HSE06 hybrid DFT run on PdAl3Bi3 (I4mm, No. 107) finished: heat of formation = -0.09 eV atom⁻¹